TlBiS₂ (R3̄m) | HSE06 hybrid DFT | computed min. direct gap: 0.83 eV; vs experiment: band gap 0.4 eV